DFT results

Within r2SCAN+D3(BJ), BiSeBr in P3m1, no. 156 is found to have a median photon energy of the optical transitions of 4.210 eV.
Nb2Co2GaBi intermetallic in I-42d, no. 122 was studied in vdW-DF2, where its volume per atom equals 19 Å³ per atom.
Within OFR2, Fe2Pt2Pd5 intermetallic in C2/m, no. 12 (spins antiparallel between neighbouring (010) planes) is found to have a density of electronic states g(E) within roughly 0.4 eV on either side of the Fermi level of 0.963 states/eV per atom and a highest spin moment of any atom of 3.227 μB.
Ca3In in Cmcm was studied in MACE-MPA-0 (machine-learned potential), where its B0 equals 24 GPa.
CaC2N2S2 in C2/c, no. 15 was studied in DFT-r2SCAN (remark: doubtful), where its CBM effective mass equals 1.48 mₑ.
ordered HgSe0.75S0.25 in P-1, no. 2 was studied in HSE12, where its median photon energy of the optical transitions equals 5.441 eV.
PtAg in Pm-3m was studied in DFT (LDA), where its density of electronic states g(E) within roughly 0.2 eV on either side of the Fermi level equals 1.245 states/eV per atom and its Fermi-surface average of vF equals 3.126 10⁵ m/s.
RuCo3Rh intermetallic in R3m, no. 160 was studied in DFT-PBEsol, where its total magnetic moment per atom equals 1.0 μB per atom.